Task: estimate the r2SCAN meta-GGA result for the (001) surface of SiO2 (space group P42/mnm) (rutile-type structure, 16.0 Å slab, relaxed in the 1×1 cell, cut between atomic planes 1.33 Å apart, with Si and O outermost on both sides, for the outermost O atom) (remark: may depend on the slab's thickness).
Answer: z − z_bulk (z along the outward surface normal) 0.13 Å, in-plane displacement from the bulk position 0.19 Å, Bader effective charge Q -1.57 e and minimum O-Si distance 1.656 Å

Task: estimate the r2SCAN meta-GGA result for the (10-11) surface of Sc (space group P63/mmc) (17.6 Å slab, relaxed in the 1×1 cell, cut between atomic planes 2.10 Å apart, for the Sc atom 0.40 Å below the outermost atom) (remark: a lower, probably false magnetic state was set aside).
Answer: z − z_bulk (z along the outward surface normal) -0.13 Å, in-plane displacement from the bulk position 0.02 Å and minimum Sc-Sc distance 3.143 Å

Task: estimate the r2SCAN meta-GGA result for a (100) slab of tetragonal TiAl (space group #123) (L1_0 structure, 15.9 Å slab, relaxed in the 1×1 cell, cleaved between planes 1.99 Å apart, mixed Ti/Al termination on both sides, outermost Al atom) (remark: r2SCAN probably overstates the clean faces' magnetism).
Answer: z − z_bulk (z along the outward surface normal) -0.02 Å, in-plane displacement from the bulk position 0.00 Å, Bader effective charge Q -0.84 e, minimum Al-Al distance 2.784 Å and on-site magnetic moment m 0.04 μ_B

Task: estimate the r2SCAN meta-GGA result for a (210) slab of cubic LiF (space group #225) (16.1 Å slab model cleaved across an interlayer gap of 0.89 Å, relaxed with (1×1) periodicity, each face ending in Li and F, F atom 0.95 Å deeper than the atom nearest the vacuum).
Answer: z − z_bulk (z along the outward surface normal) -0.05 Å, in-plane displacement from the bulk position 0.01 Å, Bader effective charge Q -0.91 e and minimum F-Li distance 1.834 Å

Task: estimate the r2SCAN meta-GGA result for the (10-11) surface of Re (space group P63/mmc) (16.8 Å slab, relaxed in the 1×1 cell, cut between atomic planes 1.75 Å apart, for the Re atom 2.05 Å below the outermost atom) (remark: in r2SCAN the structure is unstable, or nearly so, even before it's strained).
Answer: z − z_bulk (z along the outward surface normal) -0.01 Å, in-plane displacement from the bulk position 0.01 Å, Bader effective charge Q 0.06 e and minimum Re-Re distance 2.676 Å

Task: estimate the r2SCAN meta-GGA result for a (0001) slab of hexagonal Ti₂AlN (space group #194) (MAX-phase structure, 27.2 Å slab, relaxed in the 1×1 cell, cut between atomic planes 2.24 Å apart, with Ti outermost on one side and Al on the other, on the side cut with Al outermost, for the Ti atom 2.22 Å below the outermost atom) (remark: r2SCAN probably overstates the clean faces' magnetism).
Answer: z − z_bulk (z along the outward surface normal) 0.00 Å, in-plane displacement from the bulk position 0.00 Å, Bader effective charge Q 1.33 e, minimum Ti-N distance 2.085 Å and on-site magnetic moment m 0.00 μ_B

Q: What does r2SCAN meta-GGA give for a (101̄0) slab of hexagonal InP (space group #186) (WZ, 18.0 Å slab, (1×1) relaxed, cut through a 2.41 Å layer gap, In+P termination on each face, P site 1.45 Å below the top atom)?
A: The z − z_bulk (z along the outward surface normal) is 0.00 Å, the in-plane displacement from the bulk position is 0.01 Å, the Bader effective charge Q is -0.95 e and the minimum P-In distance is 2.531 Å.

Q: What does DFT (PBEsol) give for the open ledge with line direction [11̄00] on the (0001)-oriented surface of hexagonal Ti (space group #194) (vicinal (112̄9), 6.5 Å terraces, step height 1 ML, no reconstruction, avg. of 2 alternating steps, avg. over Ti sites with CN = 6 for r_cut = 3.41 Å)?
A: The displacement Δz from the ideal bulk site along the outward normal of the vicinal surface is -0.19 Å, the mean bond strain with respect to the bulk crystal is -3.5 % and the centroid of the occupied d-projected DOS with respect to EF is -0.90 eV.

Q: What does DFT (PBEsol) give for a single B-step kink (close-packed step, triangular microfacet) on (111) of cubic Ni (space group #225) (non-reconstructed (13 15 7) vicinal model, 8.6 Å between kinks, 7.1 Å terraces, Ni site with CN = 10 for r_cut = 2.94 Å)?
A: The displacement Δz from the ideal bulk site along the outward normal of the vicinal surface is 0.03 Å, the mean bond strain with respect to the bulk crystal is -0.3 %, the centroid of the occupied d-projected DOS with respect to EF is -1.92 eV and the on-site magnetic moment m is 0.65 μ_B.

Task: estimate the r2SCAN meta-GGA result for a (101̄1) slab of rhombohedral LiTaO₃ (space group #161) (LiNbO3-type structure, 16.9 Å slab, relaxed in the 1×1 cell, a corrugated cut whose sides interlock by 0.60 Å, with O outermost on both sides, on one of the slab's two faces, for the outermost Li atom) (remark: may depend on the slab's thickness; the slab may have begun to change phase, so it may depend on the thickness).
Answer: z − z_bulk (z along the outward surface normal) 0.62 Å, in-plane displacement from the bulk position 1.40 Å, Bader effective charge Q 0.91 e and minimum Li-O distance 1.796 Å

Q: What does DFT (PBEsol) give for the step along [1-12] on the (110) surface of Ir (space group Fm-3m) (unreconstructed, one layer high, from the vicinal (13 11 -1) surface with terraces 13.3 Å wide, mean over the Ir atoms with 11 neighbours within 3.25 Å)?
A: The displacement Δz from the ideal bulk site along the outward normal of the vicinal surface is 0.05 Å, the mean bond strain with respect to the bulk crystal is -0.4 % and the centroid of the occupied d-projected DOS with respect to EF is -3.72 eV.

Task: estimate the r2SCAN meta-GGA result for a (100) slab of orthorhombic IrSi (space group #62) (MnP structure type, b < a < c setting, 16.6 Å thick slab, 1×1 relaxation cell, cut across an interplanar spacing of 0.76 Å, both faces Si-terminated, for the Ir atom 0.81 Å beneath the outermost atom).
Answer: z − z_bulk (z along the outward surface normal) -0.03 Å, in-plane displacement from the bulk position 0.08 Å, Bader effective charge Q -1.35 e and minimum Ir-Si distance 2.345 Å

Task: estimate the r2SCAN meta-GGA result for a (110) slab of cubic CeO₂ (space group #225) (fluorite-structured 15.4 Å slab, 1×1 lateral cell, relaxed, interplanar gap at the cut 1.92 Å, Ce+O-terminated on both surfaces, first-layer O) (remark: may depend on the slab's thickness).
Answer: z − z_bulk (z along the outward surface normal) -0.04 Å, in-plane displacement from the bulk position 0.07 Å, Bader effective charge Q -1.16 e and minimum O-Ce distance 2.293 Å

Q: What does DFT (PBEsol) give for the open ledge with line direction [112̄] on the (111)-oriented surface of cubic Co (space group #225) (stepped (354) face without reconstruction, monolayer steps, 9.8 Å terrace width, mean of the 9-coordinate Co atoms counting bonds up to 2.94 Å)?
A: The displacement Δz from the ideal bulk site along the outward normal of the vicinal surface is -0.05 Å, the mean bond strain with respect to the bulk crystal is -0.9 %, the centroid of the occupied d-projected DOS with respect to EF is -2.08 eV and the on-site magnetic moment m is 1.71 μ_B.

Q: What does r2SCAN meta-GGA give for the (111) surface of BeTe (space group F-43m) (19.6 Å slab, relaxed in the 1×1 cell, cut between atomic planes 2.45 Å apart, with Be outermost on one side and Te on the other, on the side cut with Te outermost, for the outermost Te atom) (remark: may depend on the slab's thickness)?
A: The z − z_bulk (z along the outward surface normal) is 0.18 Å, the in-plane displacement from the bulk position is 0.00 Å, the Bader effective charge Q is -1.18 e, the minimum Te-Be distance is 2.501 Å and the on-site magnetic moment m is 0.00 μ_B.

Q: What does DFT (PBEsol) give for the [001]-oriented step edge on the (110) face of cubic Rh (space group #225) (stepped (650) face without reconstruction, monolayer steps, 14.7 Å terrace width, mean of the 7-coordinate Rh atoms counting bonds up to 3.20 Å)?
A: The displacement Δz from the ideal bulk site along the outward normal of the vicinal surface is -0.12 Å, the mean bond strain with respect to the bulk crystal is -2.1 % and the centroid of the occupied d-projected DOS with respect to EF is -2.40 eV.

Q: What does r2SCAN+rVV10 give for a (112̄0) slab of hexagonal C (space group #194) (graphitic structure, 16.0 Å slab, relaxed in the 1×1 cell, cut between atomic planes 1.23 Å apart, for the C atom 2.10 Å below the outermost atom) (remark: may depend on the slab's thickness; the clean faces are a reconstruction, which may need heat to form)?
A: The z − z_bulk (z along the outward surface normal) is -0.01 Å, the in-plane displacement from the bulk position is 0.24 Å, the Bader effective charge Q is 0.03 e and the minimum C-C distance is 1.403 Å.

Task: estimate the r2SCAN meta-GGA result for a (110) slab of cubic VN (space group #225) (outermost N atom of a relaxed 1×1 slab, V–N-terminated on both sides, thickness 15.9 Å, interlayer spacing 1.45 Å at the cleavage plane) (remark: a lower magnetic state may have been missed; in r2SCAN the structure is unstable, or nearly so, even before it's strained; may depend on the slab's thickness; r2SCAN probably overstates the clean faces' magnetism).
Answer: z − z_bulk (z along the outward surface normal) 0.13 Å, in-plane displacement from the bulk position 0.03 Å, Bader effective charge Q -1.50 e, minimum N-V distance 1.967 Å and on-site magnetic moment m 0.06 μ_B

Task: estimate the r2SCAN meta-GGA result for a (010) slab of orthorhombic ZrSi₂ (space group #63) (C49 structure, axes c < a < b, 22.3 Å slab, relaxed in the 1×1 cell, a cut that shares one atomic plane's atoms between the two sides, with Si outermost on both sides, for the outermost Si atom).
Answer: z − z_bulk (z along the outward surface normal) -0.73 Å, in-plane displacement from the bulk position 1.84 Å, Bader effective charge Q -0.42 e and minimum Si-Si distance 2.297 Å

Task: estimate the DFT (PBEsol) result for a kink in the step along [001] on the (110) surface of Ta (space group Im-3m) (unreconstructed, from the vicinal (10 5 -1) surface with kinks 8.2 Å apart and terraces 7.0 Å wide, for the Ta atom with 8 neighbours within 3.41 Å).
Answer: displacement Δz from the ideal bulk site along the outward normal of the vicinal surface -0.29 Å, mean bond strain with respect to the bulk crystal -3.9 % and centroid of the occupied d-projected DOS with respect to EF -1.59 eV

Task: estimate the DFT (PBEsol) result for a kink in the step along [1-11] on the (110) surface of RuAl (space group Pm-3m) (unreconstructed, from the vicinal (6 5 -2) surface with kinks 8.6 Å apart and terraces 8.0 Å wide, the sort of kink that has 0.5 more Al atoms than the crystal and its terraces would have, for the Al atom with 8 neighbours within 3.09 Å).
Answer: displacement Δz from the ideal bulk site along the outward normal of the vicinal surface -0.09 Å and mean bond strain with respect to the bulk crystal -1.5 %

Task: estimate the r2SCAN meta-GGA result for a (101̄0) slab of hexagonal BeO (space group #186) (WZ, 18.7 Å slab, (1×1) relaxed, cut through a 1.56 Å layer gap, Be+O termination on each face, O site 2.32 Å below the top atom).
Answer: z − z_bulk (z along the outward surface normal) -0.04 Å, in-plane displacement from the bulk position 0.01 Å, Bader effective charge Q -1.73 e and minimum O-Be distance 1.605 Å

Q: What does r2SCAN meta-GGA give for a (110) slab of cubic ZrN (space group #225) (16.2 Å slab model cleaved across an interlayer gap of 1.62 Å, relaxed with (1×1) periodicity, each face ending in Zr and N, N atom 0.08 Å deeper than the atom nearest the vacuum) (remark: r2SCAN probably overstates the clean faces' magnetism)?
A: The z − z_bulk (z along the outward surface normal) is -0.13 Å, the in-plane displacement from the bulk position is 0.00 Å, the Bader effective charge Q is -1.76 e, the minimum N-Zr distance is 2.14 Å and the on-site magnetic moment m is 0.01 μ_B.

Task: estimate the r2SCAN meta-GGA result for a (011̄2) slab of hexagonal WC (space group #187) (WC-type, 16.1 Å thick slab, relaxed (1×1) surface cell, cleaved between atomic layers 0.41 Å apart, opposite faces C- and W-terminated, W atom 0.21 Å below the topmost atom of the C-terminated face) (remark: r2SCAN probably overstates the clean faces' magnetism).
Answer: z − z_bulk (z along the outward surface normal) -0.07 Å, in-plane displacement from the bulk position 1.56 Å, Bader effective charge Q 1.71 e, minimum W-C distance 1.895 Å and on-site magnetic moment m 0.04 μ_B